amorphous Tb0.6P0.4O1.9 on Ge7Sn was studied in r²SCAN (remark: a learned potential made the glass; this method failed its lab check), where its volumetric mass density of the gate dielectric equals 5.621 g cm⁻³ and its ε$_{inf}$ (insulator) equals 3.027. amorphous Sr2Tb2O5 on GaN was studied in r²SCAN (remark: a learned potential made the glass), where its volumetric mass density of the gate dielectric equals 5.947 g cm⁻³ and its ε$_{inf}$ (insulator) equals 3.486.